## tetragonal La2SbTe3 (space group P4/nmm), (1 0 0) slab, film thickness 11.1 Å
r2SCAN results
surface energy: 0.8 J m-2

## monoclinic Br2H2O2PbSr (space group Cm), (0 1 0) slab, film thickness 6.0 Å
r2SCAN results
surface energy: 0.5 J m-2

## orthorhombic In2Pt5 (space group Cccm), (0 1 0) slab, film thickness 12.2 Å
HSE06 results
remark: doubtful: it includes the strain energy of another functional's geometry
surface energy: 1.7 J m-2

## tetragonal IrNb3Pt2 (space group P4/mmm), (1 1 0) slab, film thickness 4.0 Å
PET-OMAD-S (machine-learned potential) results
surface energy: 2.6 J m-2

## hexagonal HSSc (space group P-6m2), (11-20) slab, film thickness 3.5 Å
PBEsol results
surface energy: 1.0 J m-2

## orthorhombic N2OTaY (space group Pnma), (1 0 0) slab, film thickness 8.5 Å
r²SCAN+D3(BJ)-ATM results
surface energy: 2.0 J m-2

## trigonal AlIn3N3P (space group P3m1), (11-20) slab, film thickness 5.3 Å
PBEsol results
surface energy: 0.9 J m-2

## MnAuO3 (space group P21/m), (100) surface, 17.8 Å film
HSE06 results
remark: not the ground state; doubtful: it includes the strain energy of another functional's geometry
surface energy: 1.8 J m-2